{"compound": "TlCs2AsTe", "space_group": "C2/m", "method": "r2SCAN meta-GGA", "net spin moment [Bohr magnetons per atom]": 0.00}
{"compound": "half-Heusler BiCoZr", "method": "r2SCAN meta-GGA", "calculated smallest direct band-gap energy E_g,dir [eV]": 1.88}
{"compound": "LiICl4", "space_group": "P4/n", "method": "HSE06 hybrid DFT", "calculated energy gap [eV]": 3.51}
{"compound": "Th2BaP3", "space_group": "P-3m1", "method": "r2SCAN+rVV10", "formation energy [eV/atom]": -1.63}
{"compound": "K2Mo2O7", "space_group": "P-1", "method": "r2SCAN meta-GGA", "density [g/cm³]": 3.61, "signed distance to the hull of all other phases (positive above) [meV atom⁻¹]": -20, "atomisation energy per atom [eV/atom]": 5.24}
{"compound": "ThLi2Br6", "space_group": "P-31m", "method": "r2SCAN+rVV10", "density [g/cm³]": 4.71, "signed distance to the hull of all other phases (positive above) [meV atom⁻¹]": 36, "atomisation energy per atom [eV/atom]": 3.89}
{"compound": "VSbO5", "space_group": "P21/m", "method": "r2SCAN+rVV10", "net spin moment [Bohr magnetons per atom]": 0.00}
{"compound": "AgLi2Si2", "space_group": "I41/amd", "method": "PBEsol with the coupling to phonons", "Sommerfeld coefficient [mJ/(mol K²)]": 2.88}